{"formula": "trisilylamine adsorbed on amorphous SiO2 with 4.1 Si-CH3 per nm²", "case": "coverage 0.69 per nm², intact", "xc": "r²SCAN+rVV10", "remark": "one small patch, and a learned potential made the glass", "deformation energy of the surface [eV]": 0.01, "deformation energy of the adsorbate [eV]": 0.01, "interaction energy of the deformed adsorbate and surface [eV]": -0.57, "nonlocal dispersion term of the adsorption energy [eV]": -0.38}
{"formula": "NH2 adsorbate on an unpassivated Si0.5Ge0.5(100) substrate, p(2×2) buckled-dimer reconstruction", "case": "coverage 0.82 per nm², intact", "xc": "r²SCAN+rVV10", "remark": "one random arrangement of the alloy", "deformation energy of the surface [eV]": 0.71, "deformation energy of the adsorbate [eV]": 0.06, "interaction energy of the deformed adsorbate and surface [eV]": -4.35, "nonlocal dispersion term of the adsorption energy [eV]": -0.09, "zero-point energy change on adsorption [eV]": 0.17, "highest harmonic wavenumber of the adsorbate [cm-1]": 3636}
{"formula": "O3/OH:4H-SiC(0001), with each top-layer Si bonded to a single OH", "case": "coverage 1.02 per nm², intact", "xc": "r²SCAN+rVV10", "remark": "the gap nearly closes, so it's sensitive to the cell and method; an idealized termination", "deformation energy of the surface [eV]": 0.05, "deformation energy of the adsorbate [eV]": 0.00, "interaction energy of the deformed adsorbate and surface [eV]": -0.32, "nonlocal dispersion term of the adsorption energy [eV]": -0.13, "zero-point energy change on adsorption [eV]": 0.02, "highest harmonic wavenumber of the adsorbate [cm-1]": 1172}
{"formula": "Pt(MeCp)Me3 adsorbed on Ir(111), with a quarter layer of O in fcc hollows (2×2)", "case": "coverage 0.98 per nm², intact", "xc": "r²SCAN+rVV10", "deformation energy of the surface [eV]": 0.13, "deformation energy of the adsorbate [eV]": 0.54, "interaction energy of the deformed adsorbate and surface [eV]": -2.10, "nonlocal dispersion term of the adsorption energy [eV]": -0.77}
{"formula": "adsorbed HfCl4 on the hydroxylated (001) surface of monoclinic ZrO2, with 7.5 bridging OH groups per nm²", "case": "coverage 0.93 per nm², intact", "xc": "r²SCAN+rVV10", "deformation energy of the surface [eV]": 1.41, "deformation energy of the adsorbate [eV]": 1.72, "interaction energy of the deformed adsorbate and surface [eV]": -5.89, "nonlocal dispersion term of the adsorption energy [eV]": -0.61, "zero-point energy change on adsorption [eV]": 0.03, "highest harmonic wavenumber of the adsorbate [cm-1]": 354}
{"formula": "MeSH adsorbed on hydroxylated anatase TiO2(001), with 4.7 terminal OH per nm²", "case": "coverage 0.78 per nm², intact", "xc": "r²SCAN+rVV10", "remark": "the real surface's reconstruction is left out", "deformation energy of the surface [eV]": 0.34, "deformation energy of the adsorbate [eV]": 0.01, "interaction energy of the deformed adsorbate and surface [eV]": -0.95, "nonlocal dispersion term of the adsorption energy [eV]": -0.24, "zero-point energy change on adsorption [eV]": 0.06, "highest harmonic wavenumber of the adsorbate [cm-1]": 3157}
{"formula": "tBuNH2 adsorbed on β-Si3N4(0001) with 6.0 NH2 and 6.0 NH per nm²", "case": "coverage 0.67 per nm², intact", "xc": "r²SCAN+rVV10", "deformation energy of the surface [eV]": 0.24, "deformation energy of the adsorbate [eV]": 0.01, "interaction energy of the deformed adsorbate and surface [eV]": -0.76, "nonlocal dispersion term of the adsorption energy [eV]": -0.30}
{"formula": "Zr(NMe2)4 adsorbed on chlorinated monoclinic HfO2(-111), with 2.3 terminal Cl and 6.9 bridging Cl per nm²", "case": "coverage 0.76 per nm², intact", "xc": "r²SCAN+rVV10", "deformation energy of the surface [eV]": 0.01, "deformation energy of the adsorbate [eV]": 0.06, "interaction energy of the deformed adsorbate and surface [eV]": -0.81, "nonlocal dispersion term of the adsorption energy [eV]": -0.62}
{"formula": "SiH3Cl on Si(111) whose top Si atoms each carry one H", "case": "coverage 0.87 per nm², intact", "xc": "r²SCAN+rVV10", "deformation energy of the surface [eV]": 0.00, "deformation energy of the adsorbate [eV]": 0.00, "interaction energy of the deformed adsorbate and surface [eV]": -0.18, "nonlocal dispersion term of the adsorption energy [eV]": -0.14, "zero-point energy change on adsorption [eV]": 0.01, "highest harmonic wavenumber of the adsorbate [cm-1]": 2254}
{"formula": "O3 on clean β-Mo2N(001)", "case": "coverage 0.69 per nm², intact", "xc": "r²SCAN+rVV10", "remark": "the surface is metastable, as it has a lower form; at best metastable, as a reacted form is lower in r2SCAN+rVV10", "deformation energy of the surface [eV]": 0.46, "deformation energy of the adsorbate [eV]": 1.29, "interaction energy of the deformed adsorbate and surface [eV]": -7.07, "nonlocal dispersion term of the adsorption energy [eV]": -0.27, "zero-point energy change on adsorption [eV]": 0.03, "highest harmonic wavenumber of the adsorbate [cm-1]": 827}
{"formula": "CH2 adsorbed on bare Cu(111)", "case": "coverage 1.14 per nm², intact", "xc": "r²SCAN+rVV10", "deformation energy of the surface [eV]": 0.07, "deformation energy of the adsorbate [eV]": 0.38, "interaction energy of the deformed adsorbate and surface [eV]": -3.69, "nonlocal dispersion term of the adsorption energy [eV]": -0.16, "zero-point energy change on adsorption [eV]": 0.12, "highest harmonic wavenumber of the adsorbate [cm-1]": 3027}
{"formula": "SiH2I2 on Ru(0001) bearing a (2×2) quarter layer of O at hcp sites", "case": "coverage 0.99 per nm², intact", "xc": "r²SCAN+rVV10", "remark": "at best metastable, as a reacted form is lower in r2SCAN+rVV10", "deformation energy of the surface [eV]": 0.22, "deformation energy of the adsorbate [eV]": 1.38, "interaction energy of the deformed adsorbate and surface [eV]": -2.98, "nonlocal dispersion term of the adsorption energy [eV]": -0.53, "zero-point energy change on adsorption [eV]": 0.01, "highest harmonic wavenumber of the adsorbate [cm-1]": 2210}
{"formula": "BCl3 adsorbate on a clean In0.5Ga0.5As(110) substrate", "case": "coverage 0.69 per nm², intact", "xc": "r²SCAN+rVV10", "remark": "the alloy is an ordered stand-in", "deformation energy of the surface [eV]": 0.43, "deformation energy of the adsorbate [eV]": 1.79, "interaction energy of the deformed adsorbate and surface [eV]": -3.44, "nonlocal dispersion term of the adsorption energy [eV]": -0.35, "zero-point energy change on adsorption [eV]": 0.00, "highest harmonic wavenumber of the adsorbate [cm-1]": 736}
{"formula": "AlMe2Cl adsorbed on Ge(111), with one H on each top Ge atom", "case": "coverage 0.80 per nm², intact", "xc": "r²SCAN+rVV10", "deformation energy of the surface [eV]": 0.04, "deformation energy of the adsorbate [eV]": 0.08, "interaction energy of the deformed adsorbate and surface [eV]": -0.62, "nonlocal dispersion term of the adsorption energy [eV]": -0.25}
{"formula": "NH3 on a distorted clean cubic TaN(100) surface", "case": "coverage 0.65 per nm², intact", "xc": "r²SCAN+rVV10", "remark": "the thin slab distorts; the surface is metastable, as it has a lower form", "deformation energy of the surface [eV]": 0.09, "deformation energy of the adsorbate [eV]": 0.01, "interaction energy of the deformed adsorbate and surface [eV]": -1.50, "nonlocal dispersion term of the adsorption energy [eV]": -0.19, "zero-point energy change on adsorption [eV]": 0.11, "highest harmonic wavenumber of the adsorbate [cm-1]": 3528}
{"formula": "SiHMe3 adsorbed on bare AlN(10-10)", "case": "coverage 1.08 per nm², intact", "xc": "r²SCAN+rVV10", "remark": "at best metastable, as a reacted form is lower in r2SCAN+rVV10", "deformation energy of the surface [eV]": 0.06, "deformation energy of the adsorbate [eV]": 0.11, "interaction energy of the deformed adsorbate and surface [eV]": -1.22, "nonlocal dispersion term of the adsorption energy [eV]": -0.33}
{"formula": "SiMe3(NEt2) adsorbed on diamond(100)-(2×1), with one H on each dimer atom", "case": "coverage 0.99 per nm², intact", "xc": "r²SCAN+rVV10", "deformation energy of the surface [eV]": 0.00, "deformation energy of the adsorbate [eV]": 0.01, "interaction energy of the deformed adsorbate and surface [eV]": -0.56, "nonlocal dispersion term of the adsorption energy [eV]": -0.48}
{"formula": "WCl5 on hydroxylated wurtzite ZnO (10-10) with 3.0 on-top OH, 3.0 bridging OH and 3.0 co-adsorbed H2O molecules per nm²", "case": "coverage 0.75 per nm², intact", "xc": "r²SCAN+rVV10", "remark": "a bond of the surface opens", "deformation energy of the surface [eV]": 3.53, "deformation energy of the adsorbate [eV]": 1.76, "interaction energy of the deformed adsorbate and surface [eV]": -8.34, "nonlocal dispersion term of the adsorption energy [eV]": -0.58, "zero-point energy change on adsorption [eV]": 0.02, "highest harmonic wavenumber of the adsorbate [cm-1]": 391}
{"formula": "AlMe2Cl adsorbed on W(110), with half a layer of O in threefold hollows (2×1)", "case": "coverage 0.88 per nm², intact", "xc": "r²SCAN+rVV10", "remark": "at best metastable, as a reacted form is lower in r2SCAN+rVV10", "deformation energy of the surface [eV]": 0.29, "deformation energy of the adsorbate [eV]": 0.97, "interaction energy of the deformed adsorbate and surface [eV]": -3.15, "nonlocal dispersion term of the adsorption energy [eV]": -0.51}
{"formula": "HI/monolayer MoS2, freestanding", "case": "coverage 0.72 per nm², intact", "xc": "r²SCAN+rVV10", "deformation energy of the surface [eV]": 0.00, "deformation energy of the adsorbate [eV]": 0.00, "interaction energy of the deformed adsorbate and surface [eV]": -0.20, "nonlocal dispersion term of the adsorption energy [eV]": -0.14, "zero-point energy change on adsorption [eV]": 0.02, "highest harmonic wavenumber of the adsorbate [cm-1]": 2280}
{"formula": "SiH2Cl2/CoSi2(111) adsorption system, bare substrate with Si-Co-Si trilayer termination", "case": "coverage 0.91 per nm², intact", "xc": "r²SCAN+rVV10", "remark": "at best metastable, as a reacted form is lower in r2SCAN+rVV10", "deformation energy of the surface [eV]": 0.00, "deformation energy of the adsorbate [eV]": 0.00, "interaction energy of the deformed adsorbate and surface [eV]": -0.36, "nonlocal dispersion term of the adsorption energy [eV]": -0.25, "zero-point energy change on adsorption [eV]": 0.01, "highest harmonic wavenumber of the adsorbate [cm-1]": 2273}
{"formula": "CF4 adsorbed on bare Rh(111)", "case": "coverage 1.01 per nm², intact", "xc": "r²SCAN+rVV10", "deformation energy of the surface [eV]": 0.00, "deformation energy of the adsorbate [eV]": 0.00, "interaction energy of the deformed adsorbate and surface [eV]": -0.27, "nonlocal dispersion term of the adsorption energy [eV]": -0.20, "zero-point energy change on adsorption [eV]": 0.01, "highest harmonic wavenumber of the adsorbate [cm-1]": 1244}
{"formula": "tBuNH2 adsorbed on bare α-Al2O3(0001)", "case": "coverage 0.73 per nm², intact", "xc": "r²SCAN+rVV10", "deformation energy of the surface [eV]": 0.35, "deformation energy of the adsorbate [eV]": 0.05, "interaction energy of the deformed adsorbate and surface [eV]": -2.63, "nonlocal dispersion term of the adsorption energy [eV]": -0.33}